crystal & space group & case & functional & remark & result \\
\hline
MoNTa & R3m & (11-20)-oriented surface, 4.4 Å thick film & r2SCAN+SOC & - & work function 3.69 eV \\
ordered In0.2Al0.8As0.6Sb0.4 & Cm & (010)-oriented surface, 4.2 Å thick film & BLYP+D3 & doubtful: it includes the strain energy of another functional's geometry & surface energy 0.65 J/m² \\
Ge2Hf2Ni & C2/m & (010)-oriented surface, 7.8 Å thick film & GAM & - & work function 4.14 eV \\
Hf2Ni4Sb4Zr & I-42m & neutral nickel vacancy, 33-site supercell, all Δμ = 0 relative to the elemental phases & BEEF-vdW & doubtful: it includes the strain energy of another functional's geometry & defect formation energy 1.25 eV \\
NiRhSb2Ti2 & R3m & (11-20)-oriented surface, 8.4 Å thick film & HSE06 hybrid DFT & doubtful & calculated band gap 0.38 eV \\
C2N4Nb5W & P3m1 & phosphorus-for-nitrogen substitution (site 4 of 4), 1 in every 16 substituted & PET-OMAD-S (machine-learned potential) & - & substitution energy 2.84 eV \\
Co3Si4 & C2/m & - & HSE06 hybrid DFT & - & volume 12.2 Å³ per atom \\
LaAu2GaSi & P4/nmm & (100) surface, 6.5 Å film & GGA-PBEsol & - & work function 3.89 eV \\
Hf2WTiO8 & Pm & Cl substituting for O (site 6 of 8), 1 in 16 & HSE06 hybrid DFT & doubtful & density of states within about 0.4 eV of the Fermi level 0.034 states/eV per atom; spin polarisation near the Fermi level 99.41 %; net spin moment of the cell 5 μB \\
RbKNaReO4 & I-4 & - & DFT-LDA & doubtful & hole mass (harmonic mean over directions) 4.838 m_e \\
CuCdAlTe3 & Cm & (010) surface, 6.5 Å film & HSE06 hybrid DFT & - & ionization potential 5.51 eV \\
Fe2Pt3 & Fdd2 & - & r2SCAN meta-GGA & - & lattice constant a 9.355 Å; lattice constant b 13.03 Å; lattice constant c 4.749 Å \\